Computed values

1. amorphous InGaZnO4 of low density (5.24 g/cm³), In atom (bonded to 5 O; 3.47 Å from the defect) at interstitial H (charge -1; as a hydroxyl; nearest metals Zn at 2.7 Å, In at 2.7 Å, Ga at 3.0 Å, Ga at 3.1 Å and In at 3.2 Å): r2SCAN (remark: such values missed their lab check, which had only other elements; a learned potential made the glass; metals trap two of the electrons, and in HSE06 such forms are almost never as stable as charge +1; includes a lasting rearrangement of the glass) quadrupole coupling C_Q of ¹¹⁵In 216 MHz, field-gradient asymmetry η 0.81
2. non-crystalline In–Ga–Zn oxide with [In]:[Ga]:[Zn] = 5:1:6, In atom (bonded to 5 O; 3.61 Å from the defect) at an O vacancy holding two H (charge 0; as two H on metals; the missing O was bonded to 1 In and 3 Zn; nearest metals Zn at 1.9 Å, Zn at 1.9 Å, In at 2.1 Å, Zn at 2.2 Å and In at 3.6 Å): r2SCAN (remark: such values missed their lab check, which had only other elements; a learned potential made the glass) quadrupole coupling C_Q of ¹¹⁵In -198 MHz, field-gradient asymmetry η 0.48
3. non-crystalline In–Ga–Zn oxide with [In]:[Ga]:[Zn] = 4:1:1, In atom (bonded to 7 O; to 6 O without the defect; 2.88 Å from the defect) at interstitial H (charge -1; as a hydroxyl; nearest metals In at 2.4 Å, In at 2.5 Å, In at 2.8 Å, In at 2.9 Å and In at 2.9 Å): LAK on r2SCAN geometries (remark: such values missed their lab check, which had only other elements; a learned potential made the glass; it may ionize in a larger cell; metals trap two of the electrons, and in HSE06 such forms are almost never as stable as charge +1; includes a lasting rearrangement of the glass) quadrupole coupling C_Q of ¹¹⁵In 201 MHz
4. non-crystalline In–Ga–Zn oxide with [In]:[Ga]:[Zn] = 1:1:2, In atom (bonded to 5 O; 2.95 Å from the defect) at interstitial H (charge -1; as H on metal; nearest metals Ga at 1.6 Å, Zn at 1.9 Å, Zn at 2.3 Å, In at 3.0 Å and Zn at 3.2 Å): r2SCAN (remark: such values missed their lab check, which had only other elements; a learned potential made the glass; usually not the lowest form at this charge; includes a lasting rearrangement of the glass) quadrupole coupling C_Q of ¹¹⁵In -128 MHz, field-gradient asymmetry η 0.77
5. non-crystalline In–Ga–Zn oxide with [In]:[Ga]:[Zn] = 3:1:2, In atom (with a share of the trapped electrons; neighbours O at 2.07, 2.22 and 2.39 Å; nearest metal Zn at 2.75 Å; 1.7 Å from the defect) at an O vacancy (charge 0; the missing O was bonded to 1 In, 2 Ga and 1 Zn; nearest metals In at 1.7 Å, Ga at 2.0 Å, Zn at 2.1 Å, Ga at 2.2 Å and In at 3.7 Å): r2SCAN (remark: such values missed their lab check, which had only other elements; a learned potential made the glass; it may ionize in a larger cell) quadrupole coupling C_Q of ¹¹⁵In -417 MHz, field-gradient asymmetry η 0.51
6. a-In-Ga-O (cation ratio In:Ga = 3:1), In atom (bonded to 4 O and 1 H; to 4 O without the defect; 1.96 Å from the defect) at interstitial H (charge -1; as H on metal; nearest metals In at 1.9 Å, In at 2.0 Å, In at 3.2 Å, In at 3.4 Å and In at 3.5 Å): LAK on r2SCAN geometries (remark: such values missed their lab check, which had only other elements; a learned potential made the glass; usually not the lowest form at this charge; the sign means little, as η is near 1) quadrupole coupling C_Q of ¹¹⁵In -235 MHz
7. In2O3 with an amorphous structure, In atom (bonded to 5 O at 2.05 to 2.18 Å), quenched structure 3, no defects: r2SCAN with semicore states (remark: such values missed their lab check, which had only other elements; a learned potential made the glass; the sign means little, as η is near 1) quadrupole coupling C_Q of ¹¹⁵In 148 MHz
8. a-In-Ga-O (cation ratio In:Ga = 1:1), In atom (bonded to 6 O at 2.07 to 2.59 Å), quenched structure 2, no defects: HSE06 on r2SCAN geometries (remark: such values missed their lab check, which had only other elements; a learned potential made the glass) quadrupole coupling C_Q of ¹¹⁵In -257 MHz
9. a-In-Zn-O (cation ratio In:Zn = 1:5), In atom (bonded to 5 O; 2.68 Å from the defect) at interstitial H (charge -1; as H on metal; nearest metals Zn at 1.7 Å, Zn at 1.7 Å, In at 2.7 Å, In at 3.0 Å and Zn at 3.0 Å): HSE06 on r2SCAN geometries (remark: such values missed their lab check, which had only other elements; a learned potential made the glass; usually not the lowest form at this charge) quadrupole coupling C_Q of ¹¹⁵In 307 MHz
10. amorphous In-Ga-Zn oxide (In:Ga:Zn = 3:2:1), In atom (bonded to 6 O at 2.11 to 2.57 Å), defect-free, quenched sample 2: HSE06 on r2SCAN geometries (remark: such values missed their lab check, which had only other elements; a learned potential made the glass) quadrupole coupling C_Q of ¹¹⁵In 297 MHz
11. a-In-Ga-O (cation ratio In:Ga = 2:1), In atom (bonded to 6 O; 3.24 Å from the defect) at interstitial H (charge -1; as H on metal; nearest metals In at 1.8 Å, In at 2.2 Å, In at 2.5 Å, In at 3.0 Å and In at 3.2 Å): LAK on r2SCAN geometries (remark: such values missed their lab check, which had only other elements; a learned potential made the glass; usually not the lowest form at this charge; includes a lasting rearrangement of the glass; the sign means little, as η is near 1) quadrupole coupling C_Q of ¹¹⁵In 199 MHz
12. non-crystalline In–Ga–Zn oxide with [In]:[Ga]:[Zn] = 2:3:1, In atom (bonded to 6 O; 2.69 Å from the defect) at interstitial H (charge +1; as a hydroxyl; nearest metals In at 2.7 Å, In at 2.8 Å, In at 2.9 Å, In at 2.9 Å and In at 3.0 Å): r2SCAN (remark: such values missed their lab check, which had only other elements; a learned potential made the glass) quadrupole coupling C_Q of ¹¹⁵In -151 MHz, field-gradient asymmetry η 0.85
13. a-In-Zn-O (cation ratio In:Zn = 5:1), In atom (bonded to 6 O at 2.09 to 2.27 Å), quenched structure 2, no defects: LAK on r2SCAN geometries (remark: such values missed their lab check, which had only other elements; a learned potential made the glass) quadrupole coupling C_Q of ¹¹⁵In -151 MHz
14. amorphous In-Ga-Zn oxide (In:Ga:Zn = 2:1:1), In atom (with a share of the trapped electrons; neighbours O at 2.17, 2.30, 2.33, 2.36 and 2.43 Å; nearest metal Ga at 2.76 Å; 2.96 Å from the defect) at interstitial H (charge -1; as a hydroxyl; nearest metals Zn at 2.5 Å, Ga at 2.8 Å, In at 2.8 Å, In at 3.0 Å and In at 3.0 Å): HSE06 on r2SCAN geometries (remark: such values missed their lab check, which had only other elements; a learned potential made the glass; it may ionize in a larger cell; metals trap two of the electrons, and in HSE06 such forms are almost never as stable as charge +1) quadrupole coupling C_Q of ¹¹⁵In -261 MHz, field-gradient asymmetry η 0.41
15. amorphous In-Ga-Zn oxide (In:Ga:Zn = 2:1:2), In atom (with a share of the trapped electrons; neighbours O at 2.16, 2.18, 2.35, 2.46 and 2.47 Å; nearest metal In at 2.81 Å; 4.37 Å from the defect) at interstitial H (charge -1; as a hydroxyl; nearest metals Ga at 2.3 Å, In at 2.4 Å, Zn at 2.7 Å, In at 2.7 Å and Zn at 2.8 Å): LAK on r2SCAN geometries (remark: such values missed their lab check, which had only other elements; a learned potential made the glass; it may ionize in a larger cell; metals trap two of the electrons, and in HSE06 such forms are almost never as stable as charge +1) quadrupole coupling C_Q of ¹¹⁵In -350 MHz, field-gradient asymmetry η 0.47
16. non-crystalline In–Ga–Zn oxide with [In]:[Ga]:[Zn] = 10:1:1, In atom (bonded to 5 O; 2.71 Å from the defect) at interstitial H (charge +1; as a hydroxyl; nearest metals In at 2.6 Å, In at 2.7 Å, In at 2.7 Å, Ga at 2.9 Å and In at 3.0 Å): HSE06 on r2SCAN geometries (remark: such values missed their lab check, which had only other elements; a learned potential made the glass) quadrupole coupling C_Q of ¹¹⁵In -204 MHz
17. non-crystalline In–Ga–Zn oxide with [In]:[Ga]:[Zn] = 2:2:1, In atom (bonded to 5 O at 2.03 to 2.29 Å), quenched structure 5, no defects: HSE06 on r2SCAN geometries (remark: such values missed their lab check, which had only other elements; a learned potential made the glass) quadrupole coupling C_Q of ¹¹⁵In -284 MHz
18. non-crystalline In–Ga–Zn oxide with [In]:[Ga]:[Zn] = 5:1:3, In atom (bonded to 6 O; 3.83 Å from the defect) at an O vacancy (charge +2; the missing O was bonded to 3 In; nearest metals In at 2.1 Å, In at 2.4 Å, In at 2.5 Å, Ga at 3.1 Å and Zn at 3.5 Å): LAK on r2SCAN geometries (remark: such values missed their lab check, which had only other elements; a learned potential made the glass) quadrupole coupling C_Q of ¹¹⁵In -268 MHz
19. amorphous In-Ga-Zn oxide (In:Ga:Zn = 4:2:3), In atom (bonded to 5 O; to 6 O without the defect; 3.64 Å from the defect) at interstitial H (charge -1; as H on metal; nearest metals In at 1.8 Å, In at 2.1 Å, Zn at 2.5 Å, Ga at 2.5 Å and Zn at 3.2 Å): HSE06 on r2SCAN geometries (remark: such values missed their lab check, which had only other elements; a learned potential made the glass; usually not the lowest form at this charge) quadrupole coupling C_Q of ¹¹⁵In 222 MHz
20. non-crystalline In–Ga–Zn oxide with [In]:[Ga]:[Zn] = 2:1:3, In atom (bonded to 6 O at 2.03 to 2.37 Å), quenched structure 2, no defects: LAK on r2SCAN geometries (remark: such values missed their lab check, which had only other elements; a learned potential made the glass) quadrupole coupling C_Q of ¹¹⁵In -307 MHz
21. a-In-Zn-O (cation ratio In:Zn = 1:3), In atom (bonded to 6 O; 3.59 Å from the defect) at an O vacancy holding two H (charge +2; as one H on metal and a hydroxyl; the missing O was bonded to 2 In and 2 Zn; nearest metals Zn at 1.8 Å, Zn at 2.3 Å, In at 2.5 Å, In at 2.6 Å and Zn at 2.8 Å): LAK on r2SCAN geometries (remark: such values missed their lab check, which had only other elements; a learned potential made the glass) quadrupole coupling C_Q of ¹¹⁵In -310 MHz
22. amorphous In-Zn oxide (In:Zn = 1:2), In atom (bonded to 4 O; 3.33 Å from the defect) at an O vacancy holding two H (charge +2; as one H on metal and a hydroxyl; the missing O was bonded to 2 In and 2 Zn; nearest metals Zn at 2.0 Å, In at 2.1 Å, In at 2.6 Å, Zn at 3.0 Å and Zn at 3.0 Å): r2SCAN (remark: such values missed their lab check, which had only other elements; a learned potential made the glass) quadrupole coupling C_Q of ¹¹⁵In -143 MHz, field-gradient asymmetry η 0.79